DFT results

LC-ωPBE-D3(BJ)/SMD//B3LYP-D4 run on NH3-mediated hydrolytic cleavage of the Si–Si bond of the silicon model cluster Si(SiH3)(OH)2-SiH3 in water, 3 further explicit waters, etchant at 1 mol/L, associative path (remark: this method missed its lab check; the change with temperature is unreliable) finished: log10 of the Eyring rate per bond in s⁻¹ (80 °C, 1 mol/L of etchant) = 3.6
r²SCAN-D4/SMD//B3LYP-D4 run on Si-Ge bond breaking by OH⁻(aq) in SiGe modeled as a Si(GeH3)F2-GeH3 cluster, 3 further explicit waters, etchant at 1 mol/L, associative path (remark: this method missed its lab check; the change with temperature is unreliable; rough, as its top isn't a saddle; ωB97M-V's barriers for Ge and SiGe are far above those from measured etch rates) finished: log10 of the Eyring rate per bond in s⁻¹ (80 °C, 1 mol/L of etchant) = 5.8
PBE0-D3(BJ)/SMD//B3LYP-D4 run on aqueous cleavage of the Si-O bond of Si(OSiH3)2(CH3)-OSiH3 (a cluster model of a low-k organosilicate) by H2O2 (keeping its O-O bond), 3 further explicit waters, etchant at 1 mol/L, associative path (remark: this method missed its lab check; the change with temperature is unreliable) finished: log10 of the Eyring rate per bond in s⁻¹ (80 °C, 1 mol/L of etchant) = -5.0
LC-ωPBE-D3(BJ)/SMD//B3LYP-D4 run on the aqueous cleavage of the Si-O bond of Si(OH)F2-OSi(OH)3 (a cluster model of SiO2) by HF2⁻, 3 further explicit waters, etchant at 1 mol/L, associative path (remark: this method missed its lab check; the change with temperature is unreliable) finished: log10 of the Eyring rate per bond in s⁻¹ (80 °C, 1 mol/L of etchant) = 5.6
ωB97M-V/C-PCM//B3LYP-D4 run on hydrolysis of the Ge-Ge bond in Ge(GeH3)2(OH)-GeH3 (a cluster model of germanium) in aqueous solution, 3 further explicit waters, in pure water, direct path with no adduct (remark: this method missed its lab check; the change with temperature is unreliable; rough, as its top isn't a saddle; ωB97M-V's barriers for Ge and SiGe are far above those from measured etch rates) finished: log10 of the Eyring rate per bond in s⁻¹ (80 °C, in pure water) = -11.6, log10 of the Eyring rate per bond in s⁻¹ (160 °C, in pure water) = -8.6
ωB97M-V/C-PCM//B3LYP-D4 run on the aqueous cleavage of the Si-O bond of Si(OH)3-OSi(OH)3 (a cluster model of SiO2) by acid hydrolysis with H3O⁺, no further explicit waters, etchant at 1 mol/L, associative path (remark: this method missed its lab check; the change with temperature is unreliable; with so few waters the separated reactants lie too high, so the etchant seems too reactive) finished: log10 of the Eyring rate per bond in s⁻¹ (80 °C, 1 mol/L of etchant) = 1.4, log10 of the Eyring rate per bond in s⁻¹ (160 °C, 1 mol/L of etchant) = 3.7
r²SCAN-D4/SMD//B3LYP-D4 run on aqueous cleavage of the Si-Sb bond of SiH2(OH)-SbH2 (a cluster model of antimony-doped silicon) by F⁻, 3 further explicit waters, etchant at 1 mol/L, associative path (remark: this method missed its lab check; the change with temperature is unreliable) finished: log10 of the Eyring rate per bond in s⁻¹ (80 °C, 1 mol/L of etchant) = 5.1
LC-ωPBE-D3(BJ)/SMD//B3LYP-D4 run on aqueous-phase reaction Si(GeH3)2(OH)-SiH3 + HF2⁻ (Si–Si cleavage, SiGe cluster model), 3 further explicit waters, etchant at 1 mol/L, associative path (remark: this method missed its lab check; the change with temperature is unreliable) finished: log10 of the Eyring rate per bond in s⁻¹ (80 °C, 1 mol/L of etchant) = -3.1
PBE0-D3(BJ)/SMD//B3LYP-D4 run on Ga-As bond breaking by OH⁻(aq) in GaAs modeled as a Ga(OH)2(H2O)-AsH2 cluster, 2 further explicit waters, etchant at 1 mol/L, hydrolysis (remark: this method missed its lab check; the change with temperature is unreliable; the metal has fewer neighbors than in many solids, so may react far more easily than its film; the metal may hold too few waters; ωB97M-V's barriers on metals are below measured ones) finished: log10 of the Eyring rate per bond in s⁻¹ (80 °C, 1 mol/L of etchant) = -0.7
PBE0-D3(BJ)/SMD//B3LYP-D4 run on cleavage of the Si–Ge bond by aqueous F⁻ in the SiH2F-GeH3 cluster model of SiGe, 3 further explicit waters, etchant at 1 mol/L, associative path (remark: this method missed its lab check; the change with temperature is unreliable; ωB97M-V's barriers for Ge and SiGe are far above those from measured etch rates) finished: log10 of the Eyring rate per bond in s⁻¹ (80 °C, 1 mol/L of etchant) = 3.3
LC-ωPBE-D3(BJ)/SMD//B3LYP-D4 run on the aqueous cleavage of the Ge-H bond of Ge(OH)3-H by HF, 3 further explicit waters, etchant at 1 mol/L, associative path (remark: this method missed its lab check; the change with temperature is unreliable; ωB97M-V's barriers for Ge and SiGe are far above those from measured etch rates) finished: log10 of the Eyring rate per bond in s⁻¹ (80 °C, 1 mol/L of etchant) = -7.4
PBE0-D3(BJ)/SMD//B3LYP-D4 run on NH3-induced Si–Si bond scission in the silicon model cluster Si(OH)3–SiH3 in the aqueous phase, 3 further explicit waters, etchant at 1 mol/L, associative path (remark: this method missed its lab check; the change with temperature is unreliable) finished: log10 of the Eyring rate per bond in s⁻¹ (80 °C, 1 mol/L of etchant) = -3.1
r²SCAN-D4/SMD//B3LYP-D4 run on reaction of HF with Sn(OH)2F–OSn(OH)3 (model compound for SnO2) that cleaves the Sn–O linkage in aqueous solution, 3 further explicit waters, etchant at 1 mol/L, a path on which the metal first binds the new group (remark: this method missed its lab check; the change with temperature is unreliable; rough, as its top isn't a saddle; the metal has fewer neighbors than in many solids, so may react far more easily than its film; the metal may hold too few waters; ωB97M-V's barriers on metals are below measured ones; forms with a further bridge, which can be much lower, were left out) finished: log10 of the Eyring rate per bond in s⁻¹ (80 °C, 1 mol/L of etchant) = 4.4
ωB97M-V/C-PCM//B3LYP-D4 run on H2PO4⁻-promoted hydrolytic scission of the Si–N bond of the Si3N4 model cluster Si(OH)3-NHSiH3 in water, 3 further explicit waters, etchant at 1 mol/L, associative path (remark: this method missed its lab check; the change with temperature is unreliable; ωB97M-V's Si-N barriers are far below those from measured etch rates) finished: log10 of the Eyring rate per bond in s⁻¹ (80 °C, 1 mol/L of etchant) = 3.0, log10 of the Eyring rate per bond in s⁻¹ (160 °C, 1 mol/L of etchant) = 2.9
PBE0-D3(BJ)/SMD//B3LYP-D4 run on aqueous-phase silicon–nitrogen bond hydrolysis assisted by HF in silicon nitride modeled as the Si(NH2)2F-NHSiH3 cluster, 3 further explicit waters, etchant at 1 mol/L, associative path (remark: this method missed its lab check; the change with temperature is unreliable; ωB97M-V's Si-N barriers are far below those from measured etch rates) finished: log10 of the Eyring rate per bond in s⁻¹ (80 °C, 1 mol/L of etchant) = 6.5
PBE0-D3(BJ)/SMD//B3LYP-D4 run on aqueous cleavage of the Si-P bond of SiH2(OH)-PH2 (a cluster model of phosphorus-doped silicon) by HF, 3 further explicit waters, etchant at 1 mol/L, associative path (remark: this method missed its lab check; the change with temperature is unreliable) finished: log10 of the Eyring rate per bond in s⁻¹ (80 °C, 1 mol/L of etchant) = 3.4
r²SCAN-D4/SMD//B3LYP-D4 run on Ge(OGeH3)(OH)2–OGeH3 + H2O (aqueous Ge–O cleavage, GeO2 cluster model), 3 further explicit waters, in pure water, associative path (remark: this method missed its lab check; the change with temperature is unreliable) finished: log10 of the Eyring rate per bond in s⁻¹ (80 °C, in pure water) = 4.3, log10 of the Eyring rate per bond in s⁻¹ (160 °C, in pure water) = 4.0
r²SCAN-D4/SMD//B3LYP-D4 run on the aqueous cleavage of the Si-Si bond of Si(OH)2F-SiH3 (a cluster model of silicon) by HF, 3 further explicit waters, etchant at 1 mol/L, associative path (remark: this method missed its lab check; the change with temperature is unreliable) finished: log10 of the Eyring rate per bond in s⁻¹ (80 °C, 1 mol/L of etchant) = 0.1
PBE0-D3(BJ)/SMD//B3LYP-D4 run on aqueous cleavage of the Si-O bond of Si(CH2NH2)(OH)2-OSiH3 (a cluster model of a low-k film or a silane's monolayer) by F⁻, 3 further explicit waters, etchant at 1 mol/L, associative path (remark: this method missed its lab check; the change with temperature is unreliable) finished: log10 of the Eyring rate per bond in s⁻¹ (80 °C, 1 mol/L of etchant) = 5.5
LC-ωPBE-D3(BJ)/SMD//B3LYP-D4 run on the aqueous cleavage of the Si-O bond of Si(OH)2-O in the ring Si(OH)2O(Si(OH)2O)3 (a cluster model of SiO2) by HF, 3 further explicit waters, etchant at 1 mol/L, associative path (remark: this method missed its lab check; the change with temperature is unreliable) finished: log10 of the Eyring rate per bond in s⁻¹ (80 °C, 1 mol/L of etchant) = 2.9
ωB97M-V/C-PCM//B3LYP-D4 run on breaking of the Si–N bond by aqueous HF plus H3O⁺ in a Si(OSiH3)2(NH2)-NHSiH3 cluster representing silicon oxynitride, 3 further explicit waters, etchant at 1 mol/L, its parts already together, associative path (remark: this method missed its lab check; the change with temperature is unreliable; probably overstates the barrier, as another protonated group would leave first; another path, with a much lower barrier, may be taken instead; ωB97M-V's Si-N barriers are far below those from measured etch rates) finished: log10 of the Eyring rate per bond in s⁻¹ (80 °C, 1 mol/L of preassociated etchant) = 8.1
ωB97M-V/C-PCM//B3LYP-D4 run on aqueous cleavage of the Si-O bond of Si(CH=CH2)(OH)2-OSiH3 (a cluster model of a low-k film or a silane's monolayer) by OH⁻, 3 further explicit waters, etchant at 1 mol/L, associative path (remark: this method missed its lab check; the change with temperature is unreliable) finished: log10 of the Eyring rate per bond in s⁻¹ (80 °C, 1 mol/L of etchant) = 5.3
ωB97M-V/C-PCM//B3LYP-D4 run on cleavage of the Si–C bond in Si(CH2SiH3)F2-CH2SiH3 (model cluster for SiC or SiCO) by aqueous OH⁻, 3 further explicit waters, etchant at 1 mol/L, associative path (remark: this method missed its lab check; the change with temperature is unreliable) finished: log10 of the Eyring rate per bond in s⁻¹ (80 °C, 1 mol/L of etchant) = -4.7
LC-ωPBE-D3(BJ)/SMD//B3LYP-D4 run on the aqueous cleavage of the Si-O bond of Si(OSiH3)2(CH3)-OSiH3 (a cluster model of a low-k organosilicate) by water (helped by H2SO4), 3 further explicit waters, etchant at 1 mol/L, its parts already together, associative path (remark: this method missed its lab check; the change with temperature is unreliable) finished: log10 of the Eyring rate per bond in s⁻¹ (80 °C, 1 mol/L of preassociated etchant) = -1.0, log10 of the Eyring rate per bond in s⁻¹ (160 °C, 1 mol/L of preassociated etchant) = -0.1
PBE0-D3(BJ)/SMD//B3LYP-D4 run on the aqueous cleavage of the Si-N bond of Si(OH)2F-NHSiH3 (a cluster model of silicon nitride) by OH⁻, 3 further explicit waters, etchant at 1 mol/L, associative path (remark: this method missed its lab check; the change with temperature is unreliable; ωB97M-V's Si-N barriers are far below those from measured etch rates) finished: log10 of the Eyring rate per bond in s⁻¹ (80 °C, 1 mol/L of etchant) = 4.5
ωB97M-V/C-PCM//B3LYP-D4 run on aqueous-phase silicon–nitrogen bond hydrolysis assisted by H3PO4 in silicon nitride modeled as the Si(OH)3-N(SiH3)2 cluster, 3 further explicit waters, etchant at 1 mol/L, associative path (remark: this method missed its lab check; the change with temperature is unreliable; ωB97M-V's Si-N barriers are far below those from measured etch rates) finished: log10 of the Eyring rate per bond in s⁻¹ (80 °C, 1 mol/L of etchant) = 0.0, log10 of the Eyring rate per bond in s⁻¹ (160 °C, 1 mol/L of etchant) = 0.3
DLPNO-CCSD(T)/CBS//B3LYP-D4 plus ωB97M-V/SMD solvation run on rupture of the Si–O bond of the HSQ model compound SiH(OH)2–OSiH3 by the combined action of HF and H3O⁺ in aqueous media, 3 further explicit waters, etchant at 1 mol/L, its parts already together, associative path (remark: this method missed its lab check; the change with temperature is unreliable) finished: log10 of the Eyring rate per bond in s⁻¹ (80 °C, 1 mol/L of preassociated etchant) = 1.8
ωB97M-V/C-PCM//B3LYP-D4 run on reaction of HCl with GeF3–OGe(OH)3 (model compound for GeO2) that cleaves the Ge–O linkage in aqueous solution, 3 further explicit waters, etchant at 1 mol/L, its parts already together, associative path (remark: this method missed its lab check; the change with temperature is unreliable) finished: log10 of the Eyring rate per bond in s⁻¹ (80 °C, 1 mol/L of preassociated etchant) = 8.4
r²SCAN-D4/SMD//B3LYP-D4 run on cleavage of the Si–Si bond in the Si cluster model SiF3-Si(SiH3)3 by aqueous OH⁻, 3 further explicit waters, etchant at 1 mol/L, associative path (remark: this method missed its lab check; the change with temperature is unreliable) finished: log10 of the Eyring rate per bond in s⁻¹ (80 °C, 1 mol/L of etchant) = 5.6
ωB97M-V/C-PCM//B3LYP-D4 run on cleavage of the Ge–Si bond by aqueous F⁻ in the Ge(SiH3)3-SiH3 cluster model of SiGe, 3 further explicit waters, etchant at 1 mol/L, direct path with no adduct (remark: this method missed its lab check; the change with temperature is unreliable; ωB97M-V's barriers for Ge and SiGe are far above those from measured etch rates) finished: log10 of the Eyring rate per bond in s⁻¹ (80 °C, 1 mol/L of etchant) = -15.4
LC-ωPBE-D3(BJ)/SMD//B3LYP-D4 run on SiH(SiH3)2-Cl + OH⁻ (Si-Cl cleavage in water, cluster model of halogen-etched Si), 3 further explicit waters, etchant at 1 mol/L, direct path with no adduct (remark: this method missed its lab check; the change with temperature is unreliable; rough, as its top isn't a saddle) finished: log10 of the Eyring rate per bond in s⁻¹ (80 °C, 1 mol/L of etchant) = 5.3
ωB97M-V/C-PCM//B3LYP-D4 run on Zr-O bond breaking by OH⁻(aq) in ZrO2 modeled as a Zr(OH)3-OZr(OH)3 cluster, 3 further explicit waters, etchant at 1 mol/L, hydrolysis (remark: this method missed its lab check; the change with temperature is unreliable; the metal has fewer neighbors than in many solids, so may react far more easily than its film; the metal may hold too few waters; ωB97M-V's barriers on metals are below measured ones; forms with a further bridge, which can be much lower, were left out) finished: log10 of the Eyring rate per bond in s⁻¹ (80 °C, 1 mol/L of etchant) = 4.1